cubic VCo2Ge (Fm-3m, #225) by PET-OMat-S (machine-learned potential) -> elastic stiffness c11 194.0 GPa, elastic stiffness c12 196.6 GPa, elastic stiffness c44 110.1 GPa
trigonal Al3B5N5As3 (P3m1, #156) by PET-OMAD-S (machine-learned potential) -> elastic stiffness c11 269.5 GPa, elastic stiffness c12 146.0 GPa, elastic stiffness c13 47.34 GPa, elastic stiffness c33 292.2 GPa, elastic stiffness c44 -145.6 GPa
tetragonal Ti2MoPd (P4/mmm, #123) by GGA-PBEsol (remark: doubtful: the k-mesh, or the interpolation on it, may be too coarse) -> elastic stiffness c11 268.0 GPa, elastic stiffness c12 157.1 GPa
tetragonal MnNi3Co (I4mm, #107) by SevenNet-l3i5 (machine-learned potential) -> elastic stiffness c11 114.1 GPa, elastic stiffness c12 180.0 GPa, elastic stiffness c13 145.7 GPa, elastic stiffness c33 252.8 GPa, elastic stiffness c44 124.3 GPa
PdAgSn (P4/nmm) by MACE-MPA-0 (machine-learned potential) -> elastic stiffness c11 90.18 GPa, elastic stiffness c12 95.35 GPa, elastic stiffness c13 65.49 GPa, elastic stiffness c33 73.24 GPa, elastic stiffness c44 15.10 GPa
trigonal V4TiSSe9 (P3m1, #156) by r2SCAN+rVV10 (remark: doubtful: the result may have an error that comes from the set-up or the analysis) -> elastic stiffness c11 88.65 GPa, elastic stiffness c12 59.09 GPa, elastic stiffness c44 -136.9 GPa
BePb3S4 (P-43m) by PET-MAD-S 1.6 (machine-learned potential) (remark: doubtful: the cell is unstable against strain in DFT) -> elastic stiffness c11 54.84 GPa, elastic stiffness c12 42.20 GPa, elastic stiffness c44 -28.25 GPa
Pb3ZnS4 (P-43m) by MACE-MPA-0 (machine-learned potential) -> elastic stiffness c11 43.77 GPa, elastic stiffness c12 34.08 GPa, elastic stiffness c44 -8.14 GPa
rhombohedral NaLaZr2O6 (R3, #146), lattice parameters set to NaLaTi2O6 values by SevenNet-0+D3(BJ) (machine-learned potential) -> elastic stiffness c11 289.5 GPa, elastic stiffness c12 219.3 GPa, elastic stiffness c13 162.2 GPa, elastic stiffness c33 214.3 GPa, elastic stiffness c44 -14.91 GPa
trigonal GeSe2 (germanium diselenide) (P3_121, #152) by WC (remark: doubtful: the cell is unstable against strain in DFT) -> elastic stiffness c11 21.30 GPa, elastic stiffness c12 28.52 GPa, elastic stiffness c13 8.61 GPa, elastic stiffness c33 91.00 GPa, elastic stiffness c44 13.93 GPa
Ta (Fm-3m) by r²SCAN (remark: doubtful: the cell is unstable against strain in DFT) -> elastic stiffness c11 124.2 GPa, elastic stiffness c12 236.5 GPa, elastic stiffness c44 82.16 GPa
PbMg7S6Se2 (P3m1) by SevenNet-l3i5 (machine-learned potential) -> elastic stiffness c11 70.84 GPa, elastic stiffness c12 39.02 GPa, elastic stiffness c13 33.87 GPa, elastic stiffness c33 85.38 GPa, elastic stiffness c44 -2.71 GPa
zinc-blende lead telluride (F-43m, #216) by r2SCAN+D3(BJ) (remark: doubtful: the cell is unstable against strain in DFT) -> elastic stiffness c11 31.57 GPa, elastic stiffness c12 30.69 GPa, elastic stiffness c44 -7.64 GPa
tetragonal NbCo4Mo5 (P4/mmm, #123) by PET-OMat-S (machine-learned potential) (remark: doubtful: it relaxed to a cell whose proportions differ from the given one's by over 8%) -> elastic stiffness c11 214.7 GPa, elastic stiffness c12 278.3 GPa, elastic stiffness c13 148.9 GPa, elastic stiffness c33 335.6 GPa, elastic stiffness c44 59.16 GPa
trigonal ThCu2Sb2 (P-3m1, #164) by MACE-MPA-0 (machine-learned potential) -> elastic stiffness c11 139.2 GPa, elastic stiffness c12 60.72 GPa, elastic stiffness c13 48.44 GPa, elastic stiffness c33 111.8 GPa, elastic stiffness c44 -15.73 GPa
tetragonal KScSe2 (P4/mbm, #127) by GGA-PBEsol (remark: doubtful: the cell is unstable against strain in DFT) -> elastic stiffness c11 48.26 GPa, elastic stiffness c12 4.56 GPa, elastic stiffness c13 2.92 GPa, elastic stiffness c33 110.6 GPa, elastic stiffness c44 -5.74 GPa